Simulation summary

At the DFT-LDA level, orthorhombic Pd4Ga (Cmmm) (constrained to the Pd4Si lattice) shows a DOS within ~0.2 eV of EF of 0.555 states/eV per atom.
At the BLYP level, tetragonal Ta2Ti2Ru (I4/mmm) shows a DOS within ~0.2 eV of EF of 1.383 states/eV per atom.
At the r²SCAN+D3(BJ) level, La2TeSeS (P2/m) (remark: doubtful) shows a harmonic mean of the directional hole effective masses of 1.054 mₑ.
According to GGA-PBEsol, orthorhombic Ni2CuAl3 (Cmmm) has a Debye temperature (elastic) of 496.3 K.
According to HSE06 hybrid DFT, Hf2Nb2CN3 (P-3m1) has a lowest zone-center optical phonon frequency (negative if imaginary) of 98.49 cm^-1.
At the DFT-LDA level, tetragonal Rb2Cd2F4BrCl (I4mm) (pressurized to 2 GPa) shows a computed Eg of 2.55 eV.
According to HSE06 hybrid DFT, tetragonal In4AlN5 (I-4m2) has a theoretical density of 6.456 g/cc, a mean distance to the closest neighbouring atom of 2.085 angstrom, a unit-cell parameter a of 3.430 angstrom, a c-axis lattice parameter of 24.33 angstrom and an average of the 4 shortest interatomic distances from the N site of 2.106 angstrom.
At the HISS+SOC level, trigonal InAl3SbAs3 (P3m1) shows a computed minimum vertical band gap of 1.220 eV.
According to r2SCAN meta-GGA, KC (P-62m) has a lowest zone-center optical phonon frequency (negative if imaginary) of 32.78 cm^-1, a ⟨ε∞⟩ of 2.550, a n∞ (orientational average) of 1.597 and a linear birefringence (e-ray index minus o-ray index) of 0.102.
According to BEEF-vdW, MgHfRuAu (F-43m) (on the lattice of MgHfRuRh) has a computed Eg of 0.00 eV.
At the GGA-PBEsol level, cubic LiZrPtGa (F-43m) (biaxial ε∥ = +3%, (001) plane) shows an average volume per atom of 15.8 Å³ per atom.
At the HISS level, orthorhombic LaCeIr2Ga6 (Amm2) (+2% (001) biaxial strain, out-of-plane dimension fixed) shows a computed Eg of 0.00 eV.
According to HSE06 hybrid DFT, cristobalite-type BAsO4 (+2.4% (110) biaxial strain, out-of-plane dimension fixed) has a computed minimum vertical band gap of 7.040 eV, an energy relative to the unstrained structure of 5.414 meV/atom and an average in-plane normal stress (+ tensile, − compressive) of 3.527 GPa.
According to optB86b-vdW, hexagonal YPtSn (P6_3mc) has an average volume per atom of 21.9 Å³ per atom.
At the DFT-LDA level, cubic Nb6IrRh (Pm-3) shows a DOS within ~0.4 eV of EF of 0.833 states/eV per atom and a mixing energy relative to Nb3Rh and Nb3Ir in the Pm-3n structure of 0.075 meV/atom.
At the GGA-PBEsol level, monoclinic LiS2 (P2_1/c) shows an average volume per atom of 19.1 Å³ per atom.